Crystal; Space group; Functional; Result
C36H26N8; P-1; r2SCAN+rVV10; "electron effective mass along an axis tilted 6 degrees from [110] 0.95 m0; electron effective mass along an axis tilted 17 degrees from [1−10] 2.1 m0; electron effective mass perpendicular to the ab plane 31 m0"
LaPmO2Br2; P4mm; r2SCAN+rVV10; "ab-plane effective electron mass 0.61 m0; me*[001] 1.8 m0"
InZnLaTe3; No. 63; r2SCAN+rVV10; "electron effective mass me* along the a direction 0.28 m0; effective electron mass in the b direction 1.6 m0; me*[001] 2.7 m0"
V2O3; No. 2; r2SCAN+U; "electron effective mass along an axis tilted 23 degrees from [110] 5.9 m0; electron effective mass along an axis tilted 4 degrees from [101] 18 m0"
KVO2(IO3)2·H2O; No. 19; r2SCAN; electron effective mass me* along the a direction 8.0 m0
MnAgCsCl4; No. 11; r2SCAN+U+rVV10; "effective mass of conduction electrons along a direction inclined 7° to the reciprocal lattice vector a* 0.45 m0; effective electron mass in the b direction 0.46 m0; electron m* at 7° relative to the c axis 0.52 m0"
Rb2SeO3; P321; r2SCAN; "ab-plane effective electron mass 1.5 m0; me*[001] 2.2 m0"
TiCrLi2O4; No. 62; r2SCAN+U; "effective electron mass in the b direction 1.4 m0; electron effective mass me* along the a direction 1.7 m0; me*[001] 4.1 m0"
Cs2SiH5F; No. 107; r2SCAN; "ab-plane effective electron mass 0.55 m0; me*[001] 0.61 m0"
NbMg30CuO32; No. 123; r2SCAN; me*[001] 3.6 m0
MgAgCsTe2; No. 119; r2SCAN+rVV10; "ab-plane effective electron mass 0.22 m0; me*[001] 0.20 m0"
ZnV2Te2O10; P-1; r2SCAN; "electron effective mass along an axis tilted 17 degrees from [1−1−1] 2.2 m0; electron effective mass along an axis tilted 17 degrees from [01−1] 4.7 m0; electron effective mass me* at 8° from a 14 m0"
C6H6ClN3O2; No. 7; r2SCAN+rVV10; "electron effective mass me* at 12° from the (001) normal 2.4 m0; electron effective mass me* at 12° from a 17 m0"
Cs2BaI2Cl2; I4/mmm; r2SCAN+rVV10; "ab-plane effective electron mass 0.37 m0; me*[001] 0.40 m0"
Eu3B2O6; No. 15; r2SCAN; "electron effective mass along an axis tilted 16 degrees from [10−1] 0.61 m0; effective electron mass in the b direction 0.78 m0; electron effective mass along an axis tilted 4 degrees from [101] 0.81 m0"
Mn4MgO8; No. 44; r2SCAN+U; "me*[001] 0.90 m0; effective electron mass in the b direction 0.92 m0; electron effective mass me* along the a direction 1.0 m0"
Mg3Rb2F8; No. 12; r2SCAN; "effective electron mass in the b direction 0.54 m0; electron m* at 3° relative to the c axis 0.56 m0; effective mass of conduction electrons along a direction inclined 3° to the reciprocal lattice vector a* 0.65 m0"
CdCl2-type CoCl2; R-3m; r2SCAN+U+rVV10; ab-plane effective electron mass 11 m0
DyRbGeBr6; No. 149; r2SCAN+rVV10; "ab-plane effective electron mass 1.4 m0; me*[001] 1.5 m0"
Cs2MoC2O4S5; Pna21; r2SCAN; "me*[001] 7.7 m0; effective electron mass in the b direction 17 m0; electron effective mass me* along the a direction 21 m0"
KHg5Cl11; C2/m; r2SCAN+rVV10; "electron effective mass me* at 2° from the (001) normal 0.29 m0; effective electron mass in the b direction 0.66 m0; electron effective mass me* at 2° from a 0.76 m0"
K2InTiBr6; P-1; r2SCAN+U+rVV10; "electron effective mass along an axis tilted 8 degrees from [01−1] 4.8 m0; electron effective mass along an axis tilted 9 degrees from [011] 12 m0; effective mass of conduction electrons along a direction inclined 8° to the reciprocal lattice vector a* 47 m0"
La2ONBr; No. 12; r2SCAN; "electron m* at 2° relative to the c axis 0.88 m0; effective electron mass in the b direction 1.5 m0; effective mass of conduction electrons along a direction inclined 2° to the reciprocal lattice vector a* 6.0 m0"
MnMg3I8; No. 166; r2SCAN+U+rVV10; "ab-plane effective electron mass 0.83 m0; me*[001] 3.6 m0"
Rb2Rh2USe6; C2/m; r2SCAN+rVV10; "electron effective mass me* at 8° from a 0.89 m0; effective electron mass in the b direction 1.4 m0; electron effective mass me* at 8° from the (001) normal 3.9 m0"
FeCuF5; No. 2; r2SCAN+U; "electron m* at 10° relative to the c axis 4.7 m0; electron effective mass me* (19° off the b-axis) 9.4 m0; effective mass of conduction electrons along a direction inclined 20° to the reciprocal lattice vector a* 32 m0"
GaY5S9; No. 2; r2SCAN+rVV10; "electron effective mass me* at 8° from a 0.51 m0; electron effective mass me* (13° off the b-axis) 0.72 m0; electron effective mass me* at 9° from the (001) normal 1.0 m0"
ZnCrF5; P21/c; r2SCAN+U; "me*[001] 0.82 m0; effective electron mass in the b direction 34 m0"
YbPb2SbO6; No. 12; r2SCAN; "electron effective mass along an axis tilted 14 degrees from [10−1] 10 m0; electron effective mass along an axis tilted 20 degrees from [101] 29 m0; effective electron mass in the b direction 29 m0"
Y3WO9B; No. 173; r2SCAN; "ab-plane effective electron mass 4.4 m0; me*[001] 1.7 m0"
AlZnAsS; No. 160; r2SCAN; "ab-plane effective electron mass 0.22 m0; me*[001] 0.20 m0"
wakefieldite (VYO4); -; r2SCAN; "ab-plane effective electron mass 1.4 m0; me*[001] 1.0 m0"